When the clean TiN(100) surface with an adsorbed In_6 cluster (unreacted with the surface) is calculated with DFT (PBEsol) (remark: the same calculation in r2SCAN+rVV10 missed its lab check; a larger cell may hold a lower, longer shape), the energy of the heaped or upright form less the flat-lying form is 0.18 eV.
We ran r²SCAN+rVV10 on 6-atom Ti cluster on a free-standing MoS2 monolayer with 1/16 of the top-layer S atoms removed (unreacted with the surface) (remark: this method missed its lab check; rests on an intact structure that is metastable against reacting with the surface; the flat form isn't level) and found that its energy of the heaped or upright form less the flat-lying form is 0.09 eV.
When a 4-atom Rh cluster on α-cristobalite SiO2(101) with 4.9 single silanols per nm² (unreacted with the surface) is calculated with HSE06+D3(BJ)//r²SCAN+rVV10 (remark: the same calculation in r2SCAN+rVV10 missed its lab check; may include a change of the surface itself; rests on an intact structure that is metastable against reacting with the surface), the energy of the heaped or upright form less the flat-lying form is -0.64 eV.